Task: estimate the non-SCC DFTB+LJ (tight binding) result for cubic diamond (C).
Answer: computed minimum direct band gap 7.757 eV
As measured, C (Fd-3m) has a smallest direct gap of 7.4 eV (diamond, 298 K).